First-principles data

CdBrF (space group R-3m, #166) by the Wannier-Mott model (on r2SCAN's masses and permittivity) => binding energy of the exciton by the Wannier-Mott model 0.302 eV, radius of the exciton by the Wannier-Mott model 7.0 Å
BiTaO4 (space group C2/c) by the Wannier-Mott model (on r2SCAN's masses and permittivity) => binding energy of the exciton by the Wannier-Mott model 0.187 eV, radius of the exciton by the Wannier-Mott model 6.7 Å
NH4Br (space group P-43m) by the Wannier-Mott model (on r2SCAN's masses and permittivity) => binding energy of the exciton by the Wannier-Mott model 0.381 eV, radius of the exciton by the Wannier-Mott model 6.3 Å
Mg3P2 (space group P-3m1) by the Wannier-Mott model (on r2SCAN's masses and permittivity) => binding energy of the exciton by the Wannier-Mott model 0.027 eV, radius of the exciton by the Wannier-Mott model 34.0 Å